Computed values

An O atom (bonded to 2 In and 1 Ga; 3.21 Å from the defect) at an O vacancy (charge +2; the missing O was bonded to 2 In and 1 Ga; nearest metals Ga at 2.0 Å, In at 2.4 Å, Zn at 2.8 Å, Ga at 2.8 Å and In at 2.8 Å) in low-density amorphous InGaZnO₄ (4.75 g/cm³) was studied in LAK on r2SCAN geometries (remark: such values missed their lab check; a learned potential made the glass; includes a lasting rearrangement of the glass), where its quadrupole coupling C_Q of ¹⁷O equals 5.15 MHz.